When BaYCuTe3 [Cmcm] is calculated with B3PW91, the lowest photon energy hν with α ≥ 10 μm⁻¹ is 3.234 eV, the 589 nm reflectivity is 24.68 %, the n(589 nm) is 2.974, the extinction coefficient κ (λ = 589 nm) is 0.040, the n(193 nm) is 2.278 and the extinction coefficient κ (λ = 193 nm) is 1.956.
When orthorhombic RbNa2P [No. 59] is calculated with r²SCAN, the cell volume per atom is 29.8 Å3/atom.
When monoclinic C4HN5 [No. 14] (at 4 GPa) is calculated with HSE06+D3(BJ), the calculated energy gap is 4.86 eV.
When KAgO2 [Pmmm] (-1% biaxial strain in the (001) plane) is calculated with r²SCAN, the hole effective mass mh* harmonically averaged over directions is 1.699 m_0, the elastic strain energy is 1.573 meV per atom and the average in-plane stress (tensile positive) is -1.402 GPa.
When La2Zr2O7 [C2/m] is calculated with DD-PBE0, the calculated Eg^dir is 6.559 eV.
When orthorhombic Ca3Y [No. 65] (at 4 GPa) is calculated with GGA-PBEsol, the cell volume per atom is 32.1 Å3/atom.
When Ti6C5O [C2/m] is calculated with GFN1-xTB (tight binding), the cell volume per atom is 9.8 Å3/atom.
We ran r²SCAN on tetragonal TaMnNi6 [No. 123] and found that its formation enthalpy is -0.26 eV per atom.
When orthorhombic Ge2Si3 [No. 74] (+2% biaxial strain in the (010) plane, other dimensions held) is calculated with Tersoff (force field), the elastic strain energy is 10.92 meV per atom and the average in-plane stress (tensile positive) is 3.986 GPa.
We ran HSE on trigonal Cr4Ge2CN [No. 164] (spins alternating (11-20) planes) and found that its net magnetization is 0.00 μB/atom.
We ran r²SCAN on orthorhombic SnGe2Si2 [No. 44] (+4.5% uniaxial strain along [100], other dimensions held) and found that its average nearest-neighbor distance ⟨dNN⟩ is 2.496 Å, its minimum first-shell distance around Si is 2.422 Å and its d_max from Si to its first coordination shell is 2.616 Å.
When rhombohedral ZnSc2Se4 [No. 160] is calculated with vdW-DF3-opt2 (remark: doubtful: it includes the strain energy of another functional's geometry), the formation enthalpy is -1.26 eV per atom.
We ran GLLB-SC on monoclinic Zn4TeSSe2 [No. 8] and found that its calculated energy gap is 1.63 eV.
When trigonal Cs3RbK2As2 [No. 156] is calculated with r²SCAN, the conduction-band effective mass is 0.18 m_0.
When triclinic C14H16Cu2N8S4 [No. 2] (at 1.5 GPa) is calculated with HLE16, the largest atomic spin magnetic moment is 0.330 μ_B.
When NbMn2Ga [Fm-3m] (spins ferromagnetic) is calculated with LDA+SOC, the net magnetization is 0.49 μB/atom.